Simulation summary

- Zn3STe2 [No. 156]: PET-OMat-S (machine-learned potential) volume 26.4 Å³ per atom